CdSrSiS4 (Ama2, orthorhombic) by r2SCAN -> density 3.50 g/cm³, energy above competing phases -17 meV/atom, cohesive energy 4.09 eV/atom; vs experiment: CdSrSiS4 (orthorhombic): density 3.559 g/cm³ (single crystal, calculated from X-ray cell)
SnCdNi2La4 (Pmc2_1, orthorhombic) by r2SCAN -> density 6.64 g/cm³, energy above competing phases 28 meV/atom, cohesive energy 4.15 eV/atom, states at Fermi level 0.85 per eV per atom
Cu2DySi2 (I4/mmm, tetragonal) by LDA -> density 7.78 g/cm³, states at Fermi level 0.24 per eV per atom
Ti2WB6 (R3m) by r2SCAN -> density 7.11 g/cm³, energy above competing phases 97 meV/atom, cohesive energy 6.81 eV/atom, states at Fermi level 0.14 per eV per atom
Zn3S2F2 (I-4m2, tetragonal) by r2SCAN -> density 4.20 g/cm³, energy above competing phases 32 meV/atom, cohesive energy 3.37 eV/atom
ordered Mg0.5Zn0.5Se0.5S0.5 (P3m1, trigonal) by r2SCAN+rVV10 -> density 3.70 g/cm³, energy above competing phases 39 meV/atom, cohesive energy 3.54 eV/atom
NiLa2Ba4O8 (I4/mmm, tetragonal) by r2SCAN -> density 6.38 g/cm³, energy above competing phases 65 meV/atom, cohesive energy 5.71 eV/atom
Hg3Li (P6_3/mmc, hexagonal) by r2SCAN -> density 11.76 g/cm³, energy above competing phases 7 meV/atom, cohesive energy 0.95 eV/atom, states at Fermi level 0.27 per eV per atom